Computed values

When BaSrS₃ (I4₁md, #109) is calculated with DFT (r2SCAN), the ρ_calc is 3.853 g/cm^3, the mean NN distance is 2.670 Å, the cell parameter a is 5.976 Å, the unit-cell parameter c is 15.50 Å, the mean interatomic distance between barium and its 5 nearest neighbouring atoms is 3.134 Å and the mean interatomic distance between strontium and its 5 nearest neighbouring atoms is 3.067 Å. When Zr₂SnGeSi₂N₈ (Pm, #6) is calculated with DFT-PBE, the ρ_calc is 4.615 g/cm^3, the mean NN distance is 1.854 Å, the cell parameter a is 8.022 Å, the b-axis length is 3.213 Å, the unit-cell parameter c is 8.314 Å and the conventional unit-cell parameter β is 114.5 °. When MgZn₃SnSiO₈ (R3m, #160) is calculated with DFT (r2SCAN), the ρ_calc is 5.558 g/cm^3, the mean NN distance is 1.873 Å, the cell parameter a is 5.923 Å, the unit-cell parameter c is 14.61 Å, the mean interatomic distance between magnesium and its 6 nearest neighbouring atoms is 2.091 Å and the mean interatomic distance between zinc and its 6 nearest neighbouring atoms is 2.111 Å. We ran DFT-PBE on Ba₄ZrTiSn₂O₁₂ (I4/mmm, #139) and found that its ρ_calc is 6.506 g/cm^3, its mean NN distance is 2.221 Å, its cell parameter a is 5.872 Å, its unit-cell parameter c is 16.55 Å, its mean interatomic distance between titanium and its 6 nearest neighbouring atoms is 2.011 Å and its mean interatomic distance between zirconium and its 6 nearest neighbouring atoms is 2.117 Å.